Ga-Zn-O in the amorphous phase (Ga:Zn at. ratio 2:1), Zn atom (bonded to 4 O and 1 H; to 5 O without the defect; 1.92 Å from the defect) at an O vacancy holding two H (charge +2; as one H on metal and a hydroxyl; the missing O was bonded to 2 Ga and 1 Zn; nearest metals Ga at 1.7 Å, Zn at 2.0 Å, Ga at 2.5 Å, Zn at 2.9 Å and Ga at 3.1 Å) / LAK on r2SCAN geometries (remark: such values missed their lab check; a learned potential made the glass; includes a lasting rearrangement of the glass) / ⁶⁷Zn C_Q: 23.0 MHz